First-principles data

r²SCAN predicts that an O atom (bonded to 1 In and 2 Zn at 1.93 to 2.09 Å) in In-Zn-O in the amorphous phase (In:Zn at. ratio 1:3) (quenched structure 7, no defects) (remark: such values missed their lab check; a learned potential made the glass) has a ¹⁷O quadrupole coupling C_Q (eQV_zz/h) of -3.40 MHz and an asymmetry ηQ of the quadrupole coupling tensor of 0.56. HSE06 predicts that the oxygen vacancy near the interface between amorphous Al2O3 and ZnO(11-20) (2.4 Å from the interface 2 plane, in ZnO, coordinated to 4 Zn) (remark: one site in one model; not converged with the cell's size; this method missed its lab check; includes rebonding) has a ΔQ (+2/0) of 11.1 amu^½ Å. rev-vdW-DF2 gives a layer of H atoms on the Al-terminated (110) facet of D0₂₃-type ZrAl3 (cell cross-section 1.47 nm^2) (remark: not checked against measurements) an adsorbate formation energy averaged over the layer, 0.7 nm⁻², with the chemical potential set by H2(g) of -0.28 eV, an adsorbate formation energy averaged over the layer, 4.1 nm⁻², with the chemical potential set by H2(g) of -0.27 eV, an adsorbate formation energy averaged over the layer, 6.1 nm⁻², with the chemical potential set by H2(g) of -0.23 eV, an adsorbate formation energy averaged over the layer, 8.2 nm⁻², with the chemical potential set by H2(g) of -0.20 eV, an adsorbate formation energy averaged over the layer, 12.2 nm⁻², with the chemical potential set by H2(g) of -0.12 eV and an adsorbate formation energy averaged over the layer, 20.4 nm⁻², with the chemical potential set by H2(g) of -0.06 eV. ωB97M-V/C-PCM//B3LYP-D4 predicts that the cleavage of the Si-C bond of Si(OH)3-CF3 by water in aqueous solution, with Si(OH)3-CF3 as a cluster model of a low-k film as made or after a plasma (associative pathway in pure water, 3 extra explicit H2O) (remark: this method missed its lab check) has an overall free-energy barrier ΔG‡ (25 °C, largest climb from the reactants or any earlier minimum) of 100.6 kJ mol⁻¹ and a log10(k_Eyring/s⁻¹) per bond at 25 °C in pure water of -4.8. r2SCAN molecular dynamics predicts that the recoil ejection of Ge from the surface of bare GeO2(110) (rutile) (kick along the outward normal to the Ge atom, which has 6 Ge-O bonds to the surface and lies 1.09 Å below the highest atom, 1.07 nm² cell at 0 K, one trajectory after a recoil of 9.053 eV, the departing fragment being the kicked atoms with any ligands that hung on them, less any that have broken away) (remark: may be off, as the trajectory didn't conserve energy well) has a surface-ward force on the departing fragment at 10.76 fs of 7.06 eV/Å, a surface-ward force on the departing fragment at 25.04 fs of 2.50 eV/Å, a surface-ward force on the departing fragment at 42.11 fs of 2.42 eV/Å, a surface-ward force on the departing fragment at 60.11 fs of 2.14 eV/Å, a surface-ward force on the departing fragment at 87.11 fs of 1.17 eV/Å and a surface-ward force on the departing fragment at 132.11 fs of 0.34 eV/Å. r²SCAN predicts that an In atom (bonded to 4 O; to 5 O without the defect; 2.70 Å from the defect) at an O vacancy (charge 0; the missing O was bonded to 2 In and 2 Zn; nearest metals In at 1.8 Å, Zn at 1.8 Å, Zn at 2.5 Å, In at 2.7 Å and Zn at 3.1 Å) in In-Zn-O in the amorphous phase (In:Zn at. ratio 1:2) (remark: not checked against measurements; a learned potential made the glass; with the core hole its sign may differ) has an initial-state indium 1s core-electron binding energy minus its mean value in the film without defects of 0.33 eV and an initial-state ΔBE(In 1s) vs. the same atom without the defect of 0.19 eV. HSE06 on r2SCAN+rVV10 geometries gives Al0.67Sc0.33N:As (wurtzite, 8.33% of anion sites substituted) (fully relaxed, one Al32Sc16N44As4 SQS, lowest unconstrained polarization switching pathway found for 48 f.u.) a calculated electronic band gap (at the transition state) of 2.54 eV. r²SCAN predicts that a Zn atom (bonded to 5 O at 1.99 to 2.14 Å) in Ga-Zn-O in the amorphous phase (Ga:Zn at. ratio 1:5) (quenched structure 5, no defects) (remark: such values missed their lab check; a learned potential made the glass) has a ⁶⁷Zn NMR quadrupolar coupling parameter C_Q of 19.0 MHz and an asymmetry ηQ of the quadrupole coupling tensor of 0.21. rev-vdW-DF2 gives CH2OH on the (110) surface of molybdenum precovered with 1.7 C6H6 species per nm² (cell cross-section 1.75 nm^2) a shortest C–Mo bond length between adsorbate and surface of 2.25 Å, a shortest O–Mo bond length between adsorbate and surface of 2.28 Å, a longest intra-adsorbate C-H bond length of 1.13 Å, a C–O bond distance in the adsorbate of 1.51 Å and an O–H bond distance in the adsorbate of 0.98 Å. LC-ωPBE-D3(BJ)/SMD//B3LYP-D4 gives aqueous oxidation of an edge SiHF-Si linkage in an H-terminated 10-atom Si cluster that represents the (100) surface, by H2O2 in the presence of the F⁻ ion (3 more explicit waters, c(etchant) = 1 mol/L, etchant preassembled, oxidation in multiple steps) (remark: this method missed its lab check; no saddle was found, so a constrained structure stands in for it) a G(TS1) − G(separated reactants) for Si–O formation at 25 °C of 35.4 kJ mol⁻¹. r2SCAN+rVV10 predicts that monoclinic (P21/c) Hf0.5Zr0.5O2 with Al on 6.25% and Ti on 3.12% of cation sites and compensating vacancies on 1.56% of O sites (no applied stress, one SQS realization with cell contents Zr15Hf14Al2TiO63) (remark: not checked against measurements) has a ⟨ε∞⟩ of 4.66. B3LYP-D4/C-PCM gives the second transition state for In–N bond cleavage by aqueous F⁻ in the InN cluster model In(OH)2(H2O)-NHIn(OH)2(H2O) (3 further explicit waters, etchant at 1 mol/L, a path on which the metal first binds the new group; at this point: In-N breaks) an imag. freq. (abs. value) of 148 cm-1. r²SCAN predicts that Ni on Mg's site in MgO (Fm-3m) (net spin 1 μB at charge +1 and 2 μB at charge 0) (remark: from an extrapolated curve; such barriers missed their lab check, and real ones can be far lower) has a classical hole capture barrier at charge 0 from the configuration coordinate diagram of 0.04 eV and a hole capture barrier from Marcus theory (initial charge state 0) of 0.06 eV. DD-RSH-CAM predicts that a Mg atom occupying an Al lattice site in cubic ordered In0.25Al0.75P (P-43m) (chemically ordered alloy) (remark: not converged with the cell's size; this method missed its lab check on levels) has an emission FWHM at 300 K for electron capture in charge state 0 of 0.26 eV. r²SCAN predicts that P substituting for Al at the Σ5 (310)[001] symmetric tilt grain boundary in θ-CuAl2 (1.1 at/nm² of solute) (remark: not checked against measurements; may include another fault beside the boundary) has a segregation energy at the most favorable site relative to the corresponding bulk CuAl2 site, negative if segregating of -0.51 eV. binary-encounter-Bethe (BEB) theory on G0W0 levels//ωB97X-D3(BJ) predicts that gaseous IF (name: iodine monofluoride) (remark: not checked against measurements) has an energy of the electron-impact ionisation cross-section maximum of 72 eV. ωB97M-V//ωB97X-D3(BJ) predicts that the reactant complex of the gas-phase reaction Hf(N(CH3)2)3Cp + Si(NH2)4 → Hf(N(CH3)2)2(NH2)Cp + Si(NH2)3(N(CH3)2) (singlet; second reactant: a molecular model of an amino group; surface modeled: silicon nitride) (remark: not checked against measurements) has a 298 K enthalpy referenced to the isolated reactants of -29.4 kJ mol⁻¹. HSE06 predicts that oxygen vacancy (V_O) close to the interface between amorphous La2O3 and amorphous SiO2 (z = 4.9 Å into a-La2O3 (z = 0 at interface 1), bonding neighbors: 4 La) (remark: one site in one model) has a net spin magnetic moment in charge state +1 of 1 μB, a shortest La-La distance across the vacancy in charge state +1 of 4.68 Å and a largest atomic Hirshfeld spin population, on La, charge state +1 of 0.24 μB. r2SCAN with half a core hole gives the O atom (of those within 4 Å) whose 1s level changes most at an O vacancy (charge +2) in Ga-Zn-O in the amorphous phase (Ga:Zn at. ratio 2:1) (remark: such values missed their lab check; a learned potential made the glass; some sites include a lasting rearrangement of the glass) a 1σ of the O K-edge XANES centroid (N = 34 sites) of 0.26 eV, a center of gravity of the O K-edge absorption between 528 and 548 eV, averaged over the 14 sites with 2 Ga and 1 Zn nearest neighbors (1 eV broadening, calibrated against the experimental ZnO peak) of 539.09 eV, a center of gravity of the O K-edge absorption between 528 and 548 eV, averaged over the 3 sites with 2 Ga and 2 Zn nearest neighbors (1 eV broadening, calibrated against the experimental ZnO peak) of 539.08 eV, a mean O K-edge centroid energy for O bonded to 3 Ga (9 sites, 528–548 eV window, 1 eV broadening, calibrated against the experimental ZnO peak) of 539.17 eV, a center of gravity of the O K-edge absorption between 528 and 548 eV, averaged over the 3 sites with 3 Ga and 1 Zn nearest neighbors (1 eV broadening, calibrated against the experimental ZnO peak) of 539.25 eV and a center of gravity of the O K-edge absorption between 528 and 548 eV, averaged over the 3 sites with 1 Ga and 3 Zn nearest neighbors (1 eV broadening, calibrated against the experimental ZnO peak) of 538.80 eV. RPBE on r2SCAN+rVV10 geometries gives a shorted metal-ferroelectric-metal structure of Pca2_1 Hf0.5Zr0.5O2(001) with Ta-terminated TaN(111) as top and bottom electrodes (8 cation planes thick, ordered alloy, rock-salt TaN strained to fit the film, abrupt single-domain model, polarization counted from cubic fluorite, with 1/2 O added and 1/2 H added for each outermost cation at its top interface, polarized toward the top interface) (remark: not checked against measurements; an electrode reconstructed; an electrode reconstructed in the reference capacitor) a ΔΦBn (top interface, vs. stoichiometric interface) of -0.49 eV. PBE0-D3(BJ)//ωB97X-D3(BJ) gives Rh(Me-amd)(CO) + PH3 → RhH(Me-amd)(PH2)(CO) (oxidative addition, gas phase) (Me-amd: N,N'-dimethylacetamidinate) (remark: the same calculation in ωB97M-V missed its lab check on transition metals' reaction enthalpies; the bond is only partly broken in the product) a ΔH of reaction at 298 K of -136.8 kJ mol⁻¹. RPBE predicts that a single Cr adatom on the Pt(100) surface (remark: the same calculation in r2SCAN+rVV10 missed its lab check on barriers) has an Ea for hopping along the fast-diffusion direction of 0.876 eV and an exchange diffusion barrier with a surface atom of 0.385 eV. HSE06 ΔSCF on r2SCAN geometries predicts that S on As's site next to Si on Ga's site in zinc-blende GaAs (F-43m) (charge 0, atom: Si with 3 As at 2.44 to 2.45 Å and 1 S at 3.10 Å, part of the defect) (remark: such values missed their lab check; one k-point can split like atoms by about 0.3 eV; the frozen core may make Si's shifts 10 to 20% too large) has a Si 2p core-level binding energy shift relative to substitutional Si on the Ga site in charge state +1 of -1.72 eV. HSE06 gives an As vacancy near the interface of pseudomorphic In0.5Al0.5As on In0.5Ga0.5As(001) (9.5 Å into the In0.5Ga0.5As from interface 2, at a site bonded to 2 Ga + 2 In) (remark: one site in one model; a metastable level; this method missed its lab check) a position of the vertical +3 → +2 level above the top of the valence band of In0.5Ga0.5As of 0.51 eV, an E_relax after vertical transition (+3 → +2) of 0.51 eV and a ΔQ (+3/+2) of 10.1 amu^½ Å.